r2SCAN+U predicts that CrIn2ZnO6 [P1, No. 1] (at 300 K) has a cubic-to-harmonic force ratio in percent at classical thermal displacements of 16, a percentage share of four-phonon interactions in the scattering of heat-conducting phonons of 8 and a coherence contribution to lattice thermal conductivity in percent of 7. r²SCAN gives CsGdP4O12 [P21/c] (at 600 K) an upper cut-off frequency enclosing 50% of the integrated spectral thermal conductivity κ(ω) of 47 cm⁻¹ and an upper cut-off frequency enclosing 90% of the integrated spectral thermal conductivity κ(ω) of 582 cm⁻¹.